Simulation summary

With GGA-PBE, we obtain for a sheet of PtSSe a calculated band gap of 1.43 eV.